First-principles data

PBEsol predicts that diffusion of Ta along the Σ9 (221)[1-10] symmetric tilt grain boundary of fcc Rh (remark: the same calculation in r2SCAN missed its lab check) has an energy of substitutional Ta relative to the lowest-energy Ta configuration there of 0.00 eV, a substitutional tantalum–rhodium vacancy pair energy relative to the most stable tantalum state there of 1.32 eV and an energy penalty for Ta as an interstitial or interstitialcy relative to its most stable state there of 2.16 eV.